| formula | space group | system | theory | remark | mean electron effective mass [electron masses] |
|---|---|---|---|---|---|
| Nb2SeS3Br4 | Cm | - | PBE+D3(BJ) | - | 1.29 |
| Sn2S3Se | Cm | sheet, 4 layers | r2SCAN+D3(BJ)-ATM | doubtful | 0.38 |
| GeSb2Se2Te2 | R3m | - | WC | doubtful | 0.14 |
| ScGaInN3 | Pm | - | DFT-PBEsol | doubtful | 0.30 |